Computed values

Q: What does BEEF-vdW on rescaled rev-vdW-DF2 geometries give for N in place of one Al atom 4.0 Å below the Al-terminated Al3Ti(110) surface (N relaxes off the site) (remark: the same calculation in rev-vdW-DF2 missed its lab check on pure metals)?
A: The substitution energy (N taken from gaseous NH3 minus 3/2 H2, Al returned to solid Al) is 1.40 eV.

Q: What does PBE0-D3(BJ)/SMD//B3LYP-D4 give for neutral Ga–As bond hydrolysis in Ga(OH)2(H2O)–AsH2 (GaAs cluster model) in water (6 further explicit waters, in pure water, hydrolysis) (remark: this method missed its lab check; the metal has fewer neighbors than in many solids, so may react far more easily than its film; the metal may hold too few waters; ωB97M-V's barriers on metals are below measured ones)?
A: The Gibbs energy barrier at 25 °C (largest rise from the reactants or any minimum reached first) is 69.6 kJ/mol and the log10 of the Eyring rate per bond in s⁻¹ (25 °C, in pure water) is 0.6.

Task: estimate the transition-state theory on optB88-vdW//r2SCAN+rVV10 result for the reaction C5H9O2* + H2O → tBuCOOH + OH* at a full inhibitor layer of pivalic acid (bound by tBuCOOH + OH* → C5H9O2* + H2O; 2.8 per nm²) on a-SiO2 with a surface OH coverage of 4.1 per nm² (1.45 nm² cell, gas at 10 Pa) (remark: r2SCAN+rVV10 missed its lab check on layers' densities and losses; a higher saddle may lie on the way; one patch of a glass that a learned potential made; the loss may only thin the layer; the slab has a lower form).
Answer: log10 of the net rate per site in s⁻¹, ignoring competing reactions (150 °C) -3.2, log10 of the net rate per site in s⁻¹, ignoring competing reactions (250 °C) -2.5, log10 of the net rate per site in s⁻¹, ignoring competing reactions (350 °C) -2.0 and log10 of the net rate per site in s⁻¹, ignoring competing reactions (450 °C) -1.7

Task: estimate the ωB97M-V//ωB97X-D3(BJ) result for dissociative electron attachment to gas-phase LuI3 yielding I⁻ and LuI2 (remark: not checked against measurements).
Answer: thermochemical threshold energy at 0 K 0.80 eV